DFT results

Compound, Space group, System, Method, DFT energy gap at the PBEsol level [eV]
Y3Ni8Ge8, I4/mmm, compare: mixture, DFT-PBEsol, 0.00